Crystal, Symmetry, Functional, Cell volume per atom [Å^3/atom]
Cd1 N4 Sn2 Zn1, "Pmn2_1, #31", r2SCAN+rVV10, 14.3
B1 P1 S2 Se1, "P-1, #2", r2SCAN+rVV10, 20.3
Mg2CdS3, P-3m1, r2SCAN, 18.5
ordered Sn0.5Ge0.5S2, "Pban, #50", r2SCAN+rVV10, 24.1